Calculated properties

Within DFT-r2SCAN, Sc2Zn16Ga (R3m) is found to have a product of resistivity and electron mean free path along the least favourable axis of 22.0 ×10⁻¹⁶ Ω m².
Ti2TaAg (P4/mmm) was studied in DFT-r2SCAN, where its product of resistivity and electron mean free path along the least favourable axis equals 27.3 ×10⁻¹⁶ Ω m².
Li₄Zn₂F₉ (P3̄c1) was studied in DFT-r2SCAN, where its product of resistivity and electron mean free path along the least favourable axis equals 71.2 ×10⁻¹⁶ Ω m² and its transport spin polarization P_t equals -100 %.
Zr₃NiCuAuAl₃ (P6̄) was studied in DFT-r2SCAN, where its product of resistivity and electron mean free path along the least favourable axis equals 59.5 ×10⁻¹⁶ Ω m².
Within DFT-r2SCAN, Sr2Ir3PtSi4 (P-4m2) is found to have a product of resistivity and electron mean free path along the least favourable axis of 42.4 ×10⁻¹⁶ Ω m².
Within DFT-r2SCAN, Sr₅Al₂Sn₅ (C2/m) is found to have a product of resistivity and electron mean free path along the least favourable axis of 176 ×10⁻¹⁶ Ω m².
Within DFT-r2SCAN, LaZrIn₂ (Pmmm) is found to have a product of resistivity and electron mean free path along the least favourable axis of 31.0 ×10⁻¹⁶ Ω m² and a transport spin polarization P_t of 15 %.
YRhZnGe₂ (I4̄m2) was studied in DFT-r2SCAN, where its product of resistivity and electron mean free path along the least favourable axis equals 21.2 ×10⁻¹⁶ Ω m².
Within DFT-r2SCAN, Mn₃Co₄Ge (I4/mmm) is found to have a product of resistivity and electron mean free path along the least favourable axis of 17.4 ×10⁻¹⁶ Ω m² and a transport spin polarization P_t of 98 %.
Within DFT-r2SCAN, Y₂Ni₄AuGe₃ (P4̄m2) is found to have a product of resistivity and electron mean free path along the least favourable axis of 17.5 ×10⁻¹⁶ Ω m².
Within DFT-r2SCAN, La₂Cu₄Zn₅ (Fmmm) is found to have a product of resistivity and electron mean free path along the least favourable axis of 20.9 ×10⁻¹⁶ Ω m².
TaNi₂Pt (Cmcm) was studied in DFT-r2SCAN, where its product of resistivity and electron mean free path along the least favourable axis equals 24.2 ×10⁻¹⁶ Ω m².